- Si hopping along O-Si⁴⁺-O at a Si(001)/SiO2 interface, model A (around 4: Si-O-Si 126° and 162°): hybrid DFT (HSE06) E_form vs. the atom in crystalline Si 4.20 eV, energy after the jump minus energy before -0.272 eV, migration barrier 1.61 eV